Computed values

According to DD-PBE0 on HSE06 geometries, an interstitial fluorine atom adjacent to an interstitial carbon atom (F_i–C_i) in Si (charge 0, spin 1/2, about Cs symmetry, nucleus: Si with 4 Si at 2.34 to 2.36 Å, 3.32 Å from the atom with the most spin, mean of 2 alike) (remark: sensitive to the k-mesh) has a net spin within the atom's Voronoi cell of 0.033 electrons.